DFT results

Compound  Case  Theory  Remark  Initial-state ΔBE(O 1s) vs. the O mean in the defect-free film [eV]  O 1s binding energy shift in the initial-state approximation, relative to the same atom without the defect [eV]
InGaZnO<sub>4</sub> in the amorphous phase  O atom (bonded to 1 In and 2 Ga; 2.72 Å from the defect) at an O vacancy holding two H (charge +2; as one H on metal and a hydroxyl; the missing O was bonded to 2 In, 1 Ga and 1 Zn; nearest metals Ga at 2.0 Å, In at 2.2 Å, Zn at 2.5 Å, In at 2.5 Å and Zn at 3.2 Å)  r²SCAN  not checked against measurements; a learned potential made the glass; without the cell's charged background, about 0.2 eV higher per unit of positive charge; with the core hole its sign may differ  -0.25  0.04